Computed values

Formula; Case; Theory; Result
transition state of the gas-phase insertion Pt(CH3)3Cp + SiHCl → Pt(SiHClCH3)(CH3)2Cp; reaction path with spin multiplicity 1; ωB97X-D3(BJ); "bond-breaking Pt···C distance 2.09 Å; MBO of the breaking Pt–C bond 0.87; forming Pt–Si bond length 2.61 Å; Mayer's bond order for the nascent platinum-silicon bond 0.46; forming Si–C bond length 2.69 Å; Mayer's bond order for the nascent silicon-carbon bond 0.19"
reaction of Pt(CH2CHCH2)2 with HI to form Pt(CH2CHCH2)I and CH3CHCH2 in the gas phase; -; ωB97X-D3(BJ); "length of the first reactant's platinum–carbon bond undergoing reaction 2.11 Å; MBO of the reacting Pt–C bond in reactant 1 1.77; Hirshfeld charge of Pt in the first reactant 0.27 e; internuclear distance of the reacting H–I bond in the second reactant 1.61 Å; Mayer bond order of the reacting H-I bond in the second reactant 0.99"
gas-phase protolysis Pt(MeCp)(CH3)3 + (CH3)3CNH2 → Pt((CH3)3CNH)(MeCp)(CH3)2 + CH4; -; ωB97X-D3(BJ); "length of the first reactant's platinum–carbon bond undergoing reaction 2.05 Å; MBO of the reacting Pt–C bond in reactant 1 0.95; Hirshfeld charge of Pt in the first reactant 0.49 e; internuclear distance of the reacting H–N bond in the second reactant 1.02 Å; Mayer bond order of the reacting H-N bond in the second reactant 0.99"
gas-phase insertion Pt(CH3)3Cp + SiF2 → Pt(SiF2CH3)(CH3)2Cp; -; ωB97X-D3(BJ); "platinum–carbon distance across the broken bond in the product 3.45 Å; Mayer bond order (MBO) of the cleaved Pt–C bond in the product 0.00; length of the newly formed Pt–Si bond in the product 2.25 Å; Mayer bond order of the new Pt-Si bond in the product 0.95; length of the newly formed Si–C bond in the product 1.85 Å; Mayer bond order of the new Si-C bond in the product 1.13"
the reactant complex of the gas-phase ligand exchange Pt(CH2CHCH2)2 + Si2H6 → PtH(CH2CHCH2) + CH2CHCH2SiH2SiH3; singlet; ωB97X-D3(BJ); "Pt–C separation for the bond that undergoes scission in the reaction 2.20 Å; bond order (Mayer) of the Pt–C bond broken on going from reactants to products 1.38; Si–H separation for the bond that undergoes scission in the reaction 1.49 Å; bond order (Mayer) of the Si–H bond broken on going from reactants to products 0.93; platinum–hydrogen distance for the bond that the reaction forms 3.02 Å; Mayer bond index of the Pt-H bond that the reaction creates 0.00"
gaseous Pt(CO)3(py); name: tricarbonyl(pyridine)platinum; ωB97X-D3(BJ); "central atom–ligand distance d(Pt–C) 1.938 Å; distance between Pt and N 2.481 Å; smallest ∠(C–Pt–C) 116 °; maximum bond angle θ(C-Pt-C) 117 °; smallest angle subtended at platinum by its carbon and nitrogen neighbours 101 °; largest C–Pt–N bond angle 102 °"